Simulation summary

Pb2TiSnO6 (Fm-3m), under uniaxial strain of +2% in the [110] direction by PBE0 => calculated band gap 4.79 eV
beta-Si3N4 (P6_3/m), uniaxial strain ∥ [11-20]: +4.5%, transverse dimensions constant by GFN1-xTB (tight binding) => calculated band gap 4.37 eV [measured: unstrained Si3N4 (amorphous): band gap 5.0 eV (stoichiometric)]
Li2Ga2S3Te, atomically thin sheet, lattice fixed to that of In2Ga2S3Te by PBE => mean distance to the nearest neighbour 2.410 Å, height between the outermost atoms 6.177 Å, mean distance from the Li site to its 4 nearest neighbours 2.632 Å
ThBi2 (P4/nmm) by PBEsol => elastic constant C44 20.56 GPa, Poisson's ratio (Hill average) 0.318, longitudinal speed of sound in a polycrystal 3.099 km/s, transverse speed of sound in a polycrystal 1.600 km/s, elastic Debye temperature 169.8 K
Hf3Zr3Al6C10 (P3m1) by PBE => density of states within about 0.4 eV of the Fermi level 0.091 states/eV per atom
Ga4Se3Te3 (C2), on the lattice of Sc4Se3Te3 by PBEsol => mean distance to the nearest neighbour 2.558 Å, mean distance from the Ga site to its 6 nearest neighbours 2.735 Å
ScAgOS (I-4m2), lattice fixed to that of ErAgOS by r2SCAN => calculated smallest direct gap 1.449 eV
Zr3Sn3N8 (P-6) by PBE => mean electron effective mass 0.34 electron masses
PtNi3Ge4 (R3) by PET-OMat-S (machine-learned potential) => lowest optical phonon at the zone centre (negative if imaginary) 64.92 cm⁻¹
Ru2Cl5Br (Amm2) by r²SCAN+rVV10 => density of states within about 0.2 eV of the Fermi level 0.684 states/eV per atom
IrCo2CuAl2 (P-4m2) by PBEsol (remark: not the ground state) => density 7.947 g/cm³, mean distance to the nearest neighbour 2.413 Å, lattice constant a 4.146 Å, lattice constant c 5.197 Å, mean distance from the Co site to its 10 nearest neighbours 2.672 Å
CaF2-type NiSi2 by r2SCAN (remark: without LO-TO splitting) => highest zone-center phonon frequency 333 cm⁻¹
W2Mo2S7Se (Pm), under uniaxial strain of -1% in the [010] direction by PBE+D3(BJ) => longest distance from W to its first shell of neighbours 2.524 Å, mean transverse strain 0.172 %
AlB7N8 (Cm) by HSE06@PBE => calculated band gap 3.48 eV
InGaS2, atomically thin sheet by MS2 (remark: doubtful) => electron affinity 4.29 eV
ScV2N2Br (P-6m2), under uniaxial strain of +4.5% in the [1-100] direction by r²SCAN+rVV10 => density of states within about 0.2 eV of the Fermi level 0.789 states/eV per atom, energy relative to the unstrained cell 19.42 meV/atom, uniaxial stress, positive in tension 10.27 GPa
FePb2TaO6 (Fm-3m) by LDA (remark: doubtful: it includes the strain energy of another functional's geometry) => formation energy -2.13 eV per atom
RbMg2AsSe (I-4m2) by PBEsol => calculated smallest direct gap 0.663 eV
CaF2 (Fm-3m) by rev-vdW-DF2 => lowest optical phonon at the zone centre (negative if imaginary) 236.2 cm⁻¹
WNbO4 (Cmmm) by PBE => volume 11.6 Å³ per atom
MgH2SeO5 (C2/c), lattice fixed to that of MgH2SO5 by HSE03 => calculated band gap 5.65 eV
W6HgSiSe6 (P-6) by PET-OMAD-S (machine-learned potential) => formation energy -0.08 eV per atom
W3MoSe8 (P-6m2), under 2 GPa pressure by GFN1-xTB (tight binding) => volume 18.4 Å³ per atom
WSTe (R3m), +0.75% [0001]/[1-100] shear strain by PET-OMAD-S+D3(BJ) (machine-learned potential) => energy relative to the unstrained cell 0.192 meV/atom, shear stress 0.412 GPa